DFT results

compound  symmetry  case  functional  remark  work function φ [eV]
SrCaAuAg  -  (110) film, about 8 Å thick, with Zn for the outermost Ag  MS-PBEl  -  2.63
rhombohedral Co4 Rh3(112̄0) surface  R3m, no. 160  film 3.9 angstroms in thickness  r²SCAN  doubtful  4.43